First-principles data

Crystal, Symmetry, Functional, Field gradient Vzz (As) [×10²¹ V/m²], Field gradient's asymmetry (As), Quadrupole coupling size (As) [MHz], Highest NQR line (As) [MHz]
Ba3As, R-3m, r2SCAN+rVV10, 3.05, 0.00, 22.9, 11.5